First-principles data

Calculations on the (001) surface of BiNiO(AsO4) (space group P-1) with r2SCAN+U yield a surface energy γ of 0.7 J m⁻².